Calculated properties

At the PBE level, TaNiB [P-62m] shows a bulk modulus of 269 GPa.
According to r2SCAN+rVV10, trigonal NaTl3(SeO3)2 [P-3m1] has a bulk modulus of 39 GPa.
At the r2SCAN level, GdPd2S [Cmcm] shows a bulk modulus of 107 GPa.
At the r2SCAN level, tetragonal PdIn2Te4 [I4/m] shows a bulk modulus of 21 GPa.
According to r2SCAN+rVV10, wakefieldite-(Nd) (NdVO4) has a bulk modulus of 133 GPa.
According to PBE, monoclinic Zn2AlSi2N5 [P2_1] has a bulk modulus of 190 GPa.
According to r2SCAN, hexagonal LiZrSn [P6_3/mmc] (no spin) has a bulk modulus of 83 GPa.
According to r2SCAN+rVV10, CaNdAlO4 [P4/nmm] has a bulk modulus of 175 GPa.
At the r2SCAN+rVV10 level, Cs2HgSnPo4 [C222] shows a bulk modulus of 22 GPa.
According to r2SCAN, orthorhombic TiCrP [Pnma] (no spin) has a bulk modulus of 212 GPa.
According to r2SCAN, alabandite (MnS) has a bulk modulus of 84 GPa. In the lab, MnS (Fm-3m) shows a bulk modulus of 72 GPa.
According to r2SCAN, Li2Ni5Si3 [R-3m] has a bulk modulus of 164 GPa.
At the r2SCAN level, hexagonal MnPdAs [P-62m] shows a bulk modulus of 119 GPa.
According to r2SCAN, monoclinic Co3NiB4 [Pm] has a bulk modulus of 313 GPa.
According to r2SCAN, C15 TaCo2 [Fd-3m] has a bulk modulus of 229 GPa.
At the r2SCAN level, Au3Cd [Pm-3m] shows a bulk modulus of 132 GPa.